First-principles data

formula  symmetry  system  expt.  theory  remark  ionisation energy [eV]
AgZn2GaS4  I-42m  (100) surface, 11.0 Å film  -  HISS  -  7.23
monoclinic Sn3S4Se2  C2/m  nanosheet, 2L  -  r2SCAN+D3(BJ)  -  6.46
trigonal ThNa2F6  P321  (10-10) face, 20.7 Å slab  -  OFR2  -  7.70
1T-VBr2  -  nanosheet, 2L  -  HSE06+D3  not the ground state  6.35
monoclinic GaIn2TeSe2  Cm  nanosheet, 2L  -  HISS  doubtful  5.76
rhombohedral NiCoLa2O6  R-3  (11-20) face, 10.9 Å slab  -  HSE  -  6.34
rhombohedral KBr3  R-3m  (10-10) face, 10.7 Å slab  -  r²SCAN  -  6.25
trigonal RhLiRb2Br6  P-3m1  (10-10) face, 12.6 Å slab  -  HSE12s+SOC  -  6.53
monoclinic GaIn5Sb6  C2  (100) face, 6.8 Å slab  -  HSE  -  4.92
rhombohedral BSe  R-3m  nanosheet, 2L  -  rev-vdW-DF2  -  5.48
BiHgAs  -  (11-20)-oriented film, around 8 angstroms thick, outermost mercury swapped out for cadmium  -  GGA-PBEsol  -  4.13
orthorhombic ordered PbSe0.75Te0.25  Imm2  (100) face, 15.5 Å slab  -  GGA-PBEsol  -  4.41
monoclinic GeSi5  P21/m  (001) face, H-capped slab of thickness 9.5 Å  -  r²SCAN  -  4.89
orthorhombic Bi2CsF7  Cmmm  (100) face, 3.6 Å slab  -  GGA-PBEsol  -  6.86
tetragonal ZnHgMg2Se4  I-42m  (100) face, 5.9 Å slab  -  HSE  -  6.29
trigonal Ge3Si2C  P3m1  (11-20) face, 3.7 Å slab  -  HSE  -  5.22
monoclinic PdGdKO3  C2/m  (100) face, 18.8 Å slab  -  HSEsol  -  4.28
Mn2TiS6  -  neutral vacancy on the S sublattice (V_S) (next to 3 Mn) in a sheet, 27 atoms per supercell  -  HISS  doubtful  6.31
gamma-TaNO  -  (001) face, 19.2 Å slab  -  GGA-PBEsol  -  6.10
monoclinic Pt2SnO6  C2/m  nanosheet, 1 ML  -  r2SCAN+D3(BJ)  -  7.33
triclinic CuWO4  P-1  (110) surface, 3.4 Å film  -  GGA-PBEsol  not the ground state  6.92
LiRhS2  P-3m1  (10-10) surface, 12.4 Å film  -  HSE  -  6.04
tetragonal Zn2AgBO4  I-42m  (100) face, 11.8 Å slab  -  LAK  -  6.71
monoclinic RuSbAs  P21/c  (110) face, 12.4 Å slab  -  r²SCAN  -  4.76
orthorhombic NiBaO2  Cmcm  (100) face, 11.3 Å slab  -  GGA-PBEsol  -  2.91
cubic RhAsS  P213  (001) face, 11.5 Å slab  -  sX-LDA  -  5.53
stishovite (SiO2)  P42/mnm  (110) surface, 8.9 Å film  SiO2 (amorphous): ionisation energy 9.4 eV  LDA  -  7.98
orthorhombic MgBaF4  Cmcm  (010) face, 14.4 Å slab  -  GGA-PBEsol  -  8.32
tetragonal SnIn2S  I-42d  (110) face, 8.8 Å slab  -  GGA-PBEsol  -  4.63
orthorhombic TaMg2N3  Cmc21  (100) face, 5.1 Å slab  -  GGA-PBEsol  -  4.63
tetragonal MoV2O6  P42/mnm  (101) face, 8.1 Å slab  -  WC  -  5.42
FeF2  -  (001) film, about 10 Å thick, with H for the outermost F  -  HSE  doubtful: the result may owe much to the strain of another method's geometry  4.89